First-principles data

SnZn$_6$Ag$_6$ (#12), neutral antisite Sn on the Zn sublattice (site 2 of 2), 26-atom supercell
functional: LDA
density of states within about 0.4 eV of the Fermi level: 0.247 states/eV per atom

Ti3Pd2PtGe2Si (Amm2)
functional: LDA
remark: doubtful: it includes the strain energy of another functional's geometry
energy of mixing from Ti3Pd3Ge2Si and Ti3Pt3Ge2Si in the P-62m structure: -4.746 meV/atom